W(110) with 3.5 Cl per nm² on its terrace, etch step *WCl4 + *Cl → WCl5(g) (the W is an adatom, and takes Cl from the terrace), 1.13 nm² cell; RPBE//r2SCAN+rVV10 (remark: not checked against measurements; the open-shell product is less sure); overall reaction energy to the desorbed products 3.71 eV; product desorption energy 3.21 eV; ΔE_des of the volatile product from its most stable adsorbed configuration located 3.42 eV
Ru(0001) clean surface, reaction SiCl4 → SiCl3* + Cl* (dissociative adsorption), A = 1.01 nm² per surface cell; rev-vdW-DF2//r2SCAN+rVV10 (remark: not checked against measurements; other bonds change too); energy change on going from the separated reactants to the product -3.06 eV
(0001) surface of β-Si₃N₄ with 6.0 OH and 6.0 NH groups per square nanometre, reaction BuSH → SBu* + H* (by S-H scission, opening one of the surface's Si-N bonds; BuSH = butanethiol), A = 1.50 nm² per cell; optB88-vdW//r2SCAN+rVV10 (remark: not checked against measurements; the slab has a lower form); ΔE_r for forming the adsorbed products from the non-interacting reactants 1.02 eV
Si(CH₃)₃(OC(CH₃)(CHC(CH₃)(O)))* dissociation to CH₃* + Si(CH₃)₂(OC(CH₃)(CHC(CH₃)(O)))* on the (110) facet of molybdenum; rev-vdW-DF2 (remark: not checked against measurements); reaction energy relative to isolated adsorbed species, without coadsorbate interactions -0.76 eV
clean Ir(111) surface, reaction MoCl5 → MoCl4* + Cl*, A = 1.02 nm² per cell; optB88-vdW//r2SCAN+rVV10 (remark: not checked against measurements); ΔE_r for forming the adsorbed products from the non-interacting reactants -3.50 eV
the reaction Ni(CH2CHCH2)(CH2CHCH)* → Ni(CH2CHCH2)* + CH2CHCH* on Al/Ni-terminated NiAl(110); r2SCAN+rVV10//rev-vdW-DF2 (remark: this method puts whole depositions too far uphill); reaction energy relative to isolated adsorbed species, without coadsorbate interactions 0.20 eV
surface reaction RhH(CO)_ads → Rh(CO)_ads + H_ads on single-crystal Rh(111); r2SCAN+rVV10//rev-vdW-DF2 (remark: this method puts whole depositions too far uphill; the slab's lower magnetic state isn't used); reaction energy relative to isolated adsorbed species, without coadsorbate interactions 0.09 eV
Si(100)-(2×1), with one OH and one H on each dimer, and every OH on the same side of the row, reaction OH* + aniline → NHPh* + H2O, 1.18 nm² cell; ωB97M-V//r2SCAN+rVV10 (remark: not checked against measurements); ΔE_r for forming the adsorbed products from the non-interacting reactants -0.36 eV; ΔE_rxn (separated reactants → separated products) 0.22 eV; desorption energy of the gaseous by-product 0.58 eV
elementary step MoONCl₂* → MoOCl₂* + N* over Mo/N-terminated β-Mo₂N(001); RPBE//rev-vdW-DF2 (remark: this method puts whole depositions too far uphill); reaction energy relative to isolated adsorbed species, without coadsorbate interactions 0.38 eV
vitreous SiO₂, reaction Si-O + CH3OH → Si-OCH3 + H-O of one molecule with one Si-O bond, attack on Si bonded to 4 O, cleaving one 1.62 Å bond to O that bridges 2 Si at 143°, site chosen for low product energy; r2SCAN on r2SCAN+rVV10 geometries (remark: the same calculation in r2SCAN+rVV10 missed its lab check on reaction energies; a learned potential made the glass); reaction energy ΔE referenced to the isolated molecule and the bare glass, negative if favorable -0.68 eV
reaction cyclo[CH(SiH₃)CHCHCHCH]* → cyclo[CH(SiH₂)CHCHCHCH]* + H* on Si-terminated CoSi₂(111); RPBE//rev-vdW-DF2 (remark: not checked against measurements); reaction energy relative to isolated adsorbed species, without coadsorbate interactions -0.67 eV
surface dissociation step CH₂CCH* + * → CH₂CC* + H* on Al/Ir-terminated IrAl(110); optB88-vdW//rev-vdW-DF2 (remark: not checked against measurements); reaction energy relative to isolated adsorbed species, without coadsorbate interactions 0.59 eV
reaction cyclo[C(CHCH2)CCHCHCH]* → cyclo[C(CH)CCHCHCH]* + CH2* on Si-terminated IrSi(011) (axes b < a < c); r2SCAN+rVV10//rev-vdW-DF2 (remark: not checked against measurements); reaction energy relative to isolated adsorbed species, without coadsorbate interactions 0.31 eV
ScI₃* + AlH₂* → AlH₂I* + ScI₂* step on the (111) surface of Al₃Sc with mixed Al/Sc termination; optB88-vdW//rev-vdW-DF2 (remark: this method puts whole depositions too far uphill); reaction energy relative to isolated adsorbed species, without coadsorbate interactions 1.14 eV
Ta(NH₂)Cl₃* dissociation to Ta(NH₂)Cl₂* + Cl* over ε-TaN(101̄1) with N termination; RPBE//rev-vdW-DF2 (remark: this method puts whole depositions too far uphill); reaction energy relative to isolated adsorbed species, without coadsorbate interactions -0.78 eV
clean Cu(111) surface, reaction [C4H9S]* + HfCpCl3 → Cl* + [C4H9S]Hf(C5H5)Cl2 (HfCpCl3 = trichloro(cyclopentadienyl)hafnium) at a full inhibitor layer of butanethiol (bound by BuSH → C4H9S* + ½ H2; 6.1 per nm²), less one molecule per cell,, A = 1.48 nm² per cell; rev-vdW-DF2//r2SCAN+rVV10 (remark: not checked against measurements); ΔE_rxn (separated reactants → separated products) 0.59 eV
amorphous Ta₂O₅ substrate (OH coverage 4.7 nm⁻²) on which Mo(CO)₆ has reacted to give surface-bound Mo(CO)₅ and free CO, reaction Mo(CO)5* + H2 → Mo(CO)4(H2)* + CO, A = 1.27 nm² per cell; HSE06-D3(BJ)//r2SCAN+rVV10 (remark: not checked against measurements; one patch of a glass that a learned potential made; the reference surface relaxed to a lower form; the slab has a lower form); ΔE_r for forming the adsorbed products from the non-interacting reactants 0.56 eV; ΔE_rxn (separated reactants → separated products) 0.81 eV; desorption energy of the gaseous by-product 0.25 eV
the reaction TiI4* + AlCl2* → AlCl2I* + TiI3* on Al-terminated γ-TiAl(110); RPBE//rev-vdW-DF2 (remark: this method puts whole depositions too far uphill; may include the slab's own magnetism; an adsorbed state has a lower form, perhaps behind a barrier); reaction energy relative to isolated adsorbed species, without coadsorbate interactions -1.05 eV
fragmentation of cyclo[CH(SiI₂)CHCHCHCH] into cyclopentadienyl and SiI₂ (all species adsorbed) on the (021) plane of C49-TiSi₂ (Si termination, axes ordered a < c < b); optB88-vdW//rev-vdW-DF2 (remark: not checked against measurements; an adsorbate has partly split); reaction energy relative to isolated adsorbed species, without coadsorbate interactions -0.25 eV
Al-terminated Al₃Ta(110) surface reaction Cp → cyclo[CCHCHCHCH] + H (all species adsorbed); optB88-vdW//rev-vdW-DF2 (remark: not checked against measurements); reaction energy relative to isolated adsorbed species, without coadsorbate interactions 0.85 eV
O-terminated TiN(111) with 1 ML O on the sites of the next N layer and H on 1/3 of the O atoms, reaction O-H* + MoCl5 → O-MoCl4* + HCl at a full inhibitor layer of trimethoxy(propyl)silane (bound by Si(nPr)(OMe)3 + H* → SiC5H13O2* + CH4O; 1.8 per nm²), A = 1.62 nm² per cell; optB88-vdW//r2SCAN+rVV10 (remark: not checked against measurements); ΔE_r for forming the adsorbed products from the non-interacting reactants -0.96 eV; ΔE_rxn (separated reactants → separated products) -0.55 eV
amorphous TiO2 with 4.1 OH per nm², reaction aniline → aniline* (which only swaps a proton with the surface), 1.46 nm² cell; rev-vdW-DF2//r2SCAN+rVV10 (remark: not checked against measurements; one patch of a glass that a learned potential made; other bonds change too; the step only swaps a proton, and leaves the molecule whole); ΔE_r for forming the adsorbed products from the non-interacting reactants -1.06 eV
MoF₄* → MoF₃* + F* on the Mo/Si-terminated (110) surface of tetragonal MoSi₂; RPBE//rev-vdW-DF2 (remark: this method puts whole depositions too far uphill); reaction energy relative to isolated adsorbed species, without coadsorbate interactions 0.00 eV
clean RuAl(110), etch step ClF3(g) → Cl (on 1 Al and 2 Ru) + F (on 1 Al and 2 Ru) + F (on 1 Ru) + F (on 2 Al) (ClF3 breaking its Cl-F bond), surface area of 1.00 nm² per cell; r2SCAN+rVV10 (remark: not checked against measurements; r2SCAN+rVV10's magnetism here may be an artefact); energy change from the separated reactants to the product -10.35 eV
amorphous Al₂O₃ with 7.2 OH/nm², reaction [C6H6N]* + Mo(PhEt)2 → [C6H6N]Mo(PhEt)* + PhEt (Mo(PhEt)2 = bis(ethylbenzene)molybdenum) at a full inhibitor layer of aniline (bound by aniline + OH* → C6H6N* + H2O; 4.5 per nm²), A = 1.11 nm² per cell; HSE06-D3(BJ)//r2SCAN+rVV10 (remark: not checked against measurements; one patch of a glass that a learned potential made; the slab has a lower form); ΔE_r for forming the adsorbed products from the non-interacting reactants 1.57 eV; ΔE_rxn (separated reactants → separated products) 2.14 eV
decomposition of adsorbed SiCl₃N(C(CH₃)(NCH₃))(CH₃) to adsorbed SiCl₂N(C(CH₃)(NCH₃))(CH₃) and adsorbed Cl over Ni-terminated δ-Ni₂Si(100) (indexed with b < a < c); r2SCAN+rVV10//rev-vdW-DF2 (remark: not checked against measurements; a lower, chelated state may have been missed); reaction energy relative to isolated adsorbed species, without coadsorbate interactions -1.51 eV
SiH₂I₂* → SiH₂I* + I* on Si-terminated TiSi(210) (b < c < a); rev-vdW-DF2 (remark: not checked against measurements); reaction energy relative to isolated adsorbed species, without coadsorbate interactions -0.34 eV
H-terminated Si₀.₅Ge₀.₅(100)-(2×1) (one H per dimer atom), reaction BuSH → SBu* + H* (by S-H scission, opening one of the surface's Si-Ge bonds; BuSH = butanethiol), A = 1.22 nm² per cell; ωB97M-V//r2SCAN+rVV10 (remark: not checked against measurements; one random arrangement of the alloy); ΔE_r for forming the adsorbed products from the non-interacting reactants -0.81 eV
reaction CH₂CN* + O* → CHCN* + OH* on the Co(0001) surface; RPBE//rev-vdW-DF2 (remark: not checked against measurements); reaction energy relative to isolated adsorbed species, without coadsorbate interactions 0.55 eV
a-SiN:H with 20 at.% H (Si₄₄N₆₂H₂₆ model), reaction Si-H + H2S → Si-SH + H2 of one molecule with one Si-H bond, one representative 1.48 Å bond, attacked Si coordinated by 1 H and 3 N, leaving H by 1 Si; r2SCAN+rVV10 (remark: this method missed its lab check on reaction energies; the glass is a bond-switching model); overall reaction energy from the separated molecule and glass to the reacted glass and gaseous by-product (negative if exothermic) -0.18 eV
SiFI₃* → SiFI₂* + I* on the Si-terminated TaSi₂(101̄2) surface; RPBE//rev-vdW-DF2 (remark: not checked against measurements; the surface itself rearranges); reaction energy relative to isolated adsorbed species, without coadsorbate interactions -1.06 eV
organosilicate glass (SiCOH) with 25% of its bridges as Si-CH₂-Si (Si₃₂C₁₆O₄₈H₃₂ model), reaction Si-O + H2 → Si-H + H-O of one molecule with one Si-O bond, lowest value found among bonds of this type; r2SCAN+rVV10 (remark: this method missed its lab check on reaction energies; the glass is a bond-switching model); reaction energy ΔE referenced to the isolated molecule and the bare glass, negative if favorable 0.81 eV